DFT results

r2SCAN+rVV10 with HSE06 band edges run on stibioclaudetite (AsO3Sb), native oxygen interstitial finished: unpaired electrons (charge +2) = 0.00, unpaired electrons (charge +1) = 1, unpaired electrons (charge 0) = 0.00, unpaired electrons (charge -2) = 0.00
r2SCAN with HSE06 band edges run on 6H-zinc sulfide in P63mc, iron-for-zinc substitution, site 2b at 1/3 2/3 0.83 (remark: further charges may be stable) finished: unpaired electrons (charge +1) = 5, unpaired electrons (charge 0) = 4, unpaired electrons (charge -1) = 3